Calculated properties

r²SCAN run on rhombohedral Al1 Ga1 O3 (R32, #155) finished: r2SCAN-BTE κl ∥ a at 600 K = 6.56 W m-1 K-1, κph(600 K) parallel to b from the Peierls–Boltzmann equation at the r²SCAN level = 6.56 W m-1 K-1, lattice thermal conductivity along [001] at 600 K obtained by solving the BTE with r2SCAN force constants = 7.37 W m-1 K-1, mean free path above which phonons carry half of the heat at 600 K (Boltzmann transport, r²SCAN) = 23.2 nm, average lattice thermal conductivity κL at 600 K without isotope scattering (Boltzmann transport equation, r2SCAN) = 6.85 W m-1 K-1, τ_4ph⁻¹/τ_tot⁻¹ for heat-carrying modes (r2SCAN-BTE, T = 600 K) = 7.0 %